Formula; Symmetry; System; Theory; Remark; Surface energy per unit area [J m-2]
Al4BiSb3; Pmn21; (010) surface; r2SCAN+rVV10; -; 0.61
(011) calcium orthotellurate surface; P21/c; -; r²SCAN; -; 1.26
(111) CrB-type ZrAl surface; Cmcm; -; r²SCAN; -; 1.73
(031) Nb3N surface; Pnma; -; r²SCAN; -; 2.51
(0001) Sr2PI surface; R-3m; -; r²SCAN; may be polar; 0.83
(101) Zn2Be3Te5 surface; P21; -; r²SCAN; -; 0.35
CaSiTe3; R-3; (10-17) surface; r2SCAN+rVV10; -; 0.23
(0001) K4Bi3SbO12 surface; R-3; -; r²SCAN; -; 0.26